Simulation summary

r²SCAN+U gives NiFr6Si2O8 (#2) a volume per atom of 22.8 Å³ per atom.
r²SCAN+rVV10 predicts that Ca7Sb3N2 (I4/mmm) has a number of electrons in occupied 5s states per Sb atom of 1.8, an occupied Sb 5s band centre relative to EF of -8.09 eV, a number of electrons in occupied 5p states per Sb atom of 4.8, an occupied Sb 5p band centre relative to EF of -1.16 eV, a number of electrons in occupied 2p states per N atom of 4.8 and an occupied N 2p band centre relative to EF of -1.18 eV.